DFT results

When monoclinic Pd3Pt5B4 [Cm, #8] is calculated with DFT-r2SCAN, the D(E) averaged from about 0.4 eV below to about 0.4 eV above EF is 0.246 states/eV per atom, the maximum zone-centre phonon frequency ω_max of the modelled cell is 680.4 cm^-1 and the Pd2B–Pt2B mixing energy (Pnnm endmembers as reference) is -26.16 meV atom⁻¹. When monoclinic Ga2Al3As5 [Cm, #8] ([100] axis strained uniaxially by -1.6%) is calculated with HSE03, the calculated Eg is 1.79 eV. When rhombohedral CdHgS2 [R3m, #160] (at 6 GPa) is calculated with HISS, the lowest ω_opt(Γ) (< 0 if imaginary) is 18.90 cm^-1. When orthorhombic InTeS [Cmcm, #63] (at 4.5 GPa) is calculated with DFT-r2SCAN, the D(E) averaged from about 0.2 eV below to about 0.2 eV above EF is 0.192 states/eV per atom.